Ti2TaNi2Al5 (P4/mbm) by EAM (force field) (remark: doubtful: it relaxed to a cell whose proportions differ from the given one's by over 8%) → Voigt–Reuss–Hill shear modulus 23.45 GPa, E_VRH 64.64 GPa, c11 119.4 GPa, c12 85.21 GPa, c13 69.80 GPa, c33 110.5 GPa
Ba3W2O9 (R-3m), barium-site calcium (Ca_Ba) (site 1 of 2), on 1 of 12 sublattice sites by r2SCAN → calculated max. energy gap near E_F 3.150 eV, calculated energy gap between occupied and unoccupied states 3.150 eV
Pd4Ni (I4/mmm), (001) facet, slab thickness = 9.3 Å by r2SCAN → calculated electronic band gap 0.00 eV
KCuF3 (Pm-3m), Li substituting for Cu, 1 in 7 by HSE06 (remark: doubtful: the cells may differ in a second way, such as a distortion that only some of them made, so their differences needn't come from the stated change) → substitution energy -4.31 eV
Sc4Ge2Sb (I-42d), germanium-site silicon (Si_Ge), on 1 of 8 sublattice sites by PBEsol → DOS near E_F (about ±0.4 eV) 0.731 states/eV per atom
TiV5Sn2 (P-4m2), titanium-site hafnium (Hf_Ti), on 1 of 4 sublattice sites by HSE06 (remark: doubtful: the cells may differ in a second way, such as a distortion that only some of them made, so their differences needn't come from the stated change) → DOS near E_F (about ±0.4 eV) 0.776 states/eV per atom
ordered Ta0.375Nb0.625 (Im-3m) by PBEsol → Γ-point frequency of the computational cell's topmost phonon branch 206.9 cm⁻¹, ν (Hill average) 0.386, longitudinal sound velocity v_l (polycrystalline) 4.624 km/s, transverse sound velocity v_t of the polycrystalline aggregate 1.990 km/s, Debye temperature derived from elastic moduli 257.4 K
BaNi3Ga2 (P-1), (100) facet, slab thickness = 8.2 Å by PBEsol → DOS near E_F (about ±0.2 eV) 0.693 states/eV per atom
6R-tantalum disulphide, tantalum-site iron (Fe_Ta) (site 1 of 2), on 1 of 8 sublattice sites by HSE06 (remark: doubtful: it includes the strain energy of another functional's geometry) → substitution energy 2.57 eV
Sr8ZnAg (Cmmm) by r2SCAN+rVV10 → DOS near E_F (about ±0.4 eV) 1.038 states/eV per atom, ΔH_mix relative to Sr4Zn (I4/mmm) and Sr4Ag (I4/mmm) 5.535 meV atom⁻¹
Ga2SeTe2 (Cm), Sb substituting for Te, 1 in 14 by rSCAN (remark: doubtful: it includes the strain energy of another functional's geometry) → substitution energy 1.28 eV
LaInOSe2 (Aem2), Lu substituting for La, 1 in 8 by PBEsol → substitution energy 0.57 eV
Ba2CdB2O6, thin film exposing the (100) face, ca. 8 Å thick, outermost barium exchanged for strontium by PBEsol+SOC → ionisation energy 4.79 eV
lead monoselenide (PbSe) (P63/mmc), (11-20) facet, slab thickness = 8.4 Å by mTASK → E_vac − E_CBM 2.63 eV [experiment: PbSe (Fm-3m): electron affinity = 4.2 eV]
RbCu2VS4 (Ama2), sulfur-site phosphorus (P_S) (next to 2 Cu and 1 V), on 1 of 16 sublattice sites by TASK (remark: doubtful: the result may have an error that comes from the set-up or the analysis) → maximum local spin moment 0.219 μB
Sc2BiSbTe6 (Pm), 2D sheet, 2 ML by r2SCAN+rVV10 (remark: doubtful) → ionisation energy 3.65 eV
Cu3Au-type TiPt3, titanium-site chromium (Cr_Ti), on 1 of 8 sublattice sites by HSE06 (remark: doubtful) → substitution energy 1.95 eV
Y2GeCl2 (R-3m), 2D sheet, 3 ML by HSE12s → E_vac − E_CBM 3.99 eV
AlB7Sb8 (Imm2) by LAK → hole eff. mass (directional harmonic avg.) 0.249 m_e
monocalcium silicate-walstromite, calcium-site copper (Cu_Ca) (site 3 of 3), on 1 of 6 sublattice sites by PBEsol → net spin magnetization integrated over the cell 1 μB, maximum local spin moment 0.591 μB
CsRb4I5 (Immm), Se substituting for I (site 1 of 3), 1 in 15 by DSH (remark: doubtful) → calculated max. energy gap near E_F 3.823 eV
Sn2GeTe4 (C2/m) by HSE06 → volume 31.1 Å³ per atom
MoAlN2 (P3m1), (11-20) facet, slab thickness = 9.0 Å by HSE06 (remark: doubtful: it includes the strain energy of another functional's geometry) → surface energy γ 0.84 J m⁻²
ordered CdSn0.5Ge0.5As2 (I-42m), (100) facet, slab thickness = 8.8 Å by LDA (remark: doubtful: it includes the strain energy of another functional's geometry) → surface energy γ 0.78 J m⁻²
Fe7Ni2, thin film exposing the (0001) face, approx. thickness: 7 Å, orientation: {111} (parent cubic basis) by PBEsol+SOC → calculated electronic band gap 0.00 eV
triclinic CaGe2O5, calcium-site strontium (Sr_Ca), on 1 of 4 sublattice sites by PBEsol (remark: doubtful: the cell isn't fully relaxed) → calculated max. energy gap near E_F 2.633 eV, calculated energy gap between occupied and unoccupied states 2.633 eV
TaSn3S6Se2 (Pm), 2D sheet, 2 ML by rVV10 (remark: doubtful) → work function Φ 5.56 eV
Co3SiGe3 (Cm) by SevenNet-0 (machine-learned potential) → Voigt–Reuss–Hill shear modulus 38.32 GPa, E_VRH 104.8 GPa, Γ-point frequency of the computational cell's topmost phonon branch 339.1 cm⁻¹, ν (Hill average) 0.367, longitudinal sound velocity v_l (polycrystalline) 5.012 km/s, transverse sound velocity v_t of the polycrystalline aggregate 2.296 km/s
Mg5Rh6Cu (C2/m), Au substituting for Rh (next to 2 Cu, 6 Mg and 6 Rh), 1 in 12 by r2SCAN+rVV10 → DOS near E_F (about ±0.4 eV) 0.682 states/eV per atom
AgSnMnTe3, thin film exposing the (001) face, slab thickness of about 9 Å, surface indexed in the ordered cell by r2SCAN → magnetic moment 0.67 μB/atom
BaSn2Ge2 (I4/mmm), neutral C interstitial, 25-atom cell, from the pure elements by rev-vdW-DF2 (remark: doubtful: it includes the strain energy of another functional's geometry) → formation energy E_f 2.88 eV
Fr3CuAg2Sb2 (C2/m) by r2SCAN → electron effective mass m* 0.34 m_e